Formula; System; Functional; Remark; Change in defect formation energy at -2% biaxial strain in the (001) plane, most favorable orientation, charge state +3, Fermi level at the VBM [meV]; Change in defect formation energy at +2% biaxial strain in the (001) plane, most favorable orientation, charge state +3, Fermi level at the VBM [meV]; ΔE_form (-1% strain, uniaxial stress ∥ [110], q = +3, E_F at VBM, most stable orientation) [meV]; ΔE_form (+1% strain, uniaxial stress ∥ [110], q = +3, E_F at VBM, most stable orientation) [meV]
GaAs; antisite Ga on the As sublattice neighboring Mg on the Ga site, lowest-energy configuration for each charge state; HSE; a charge isn't stable at this strain; 454; 145; 232; 37